Computed values

YSc3In2N6 [Pmm2]
functional: DFT (PBEsol)
theoretical band gap Eg: 1.03 eV